DFT results

| compound | system | functional | heat of formation [eV/atom] |
|---|---|---|---|
| TaVSe2S2 | sheet | DFT (PBEsol) | -0.87 |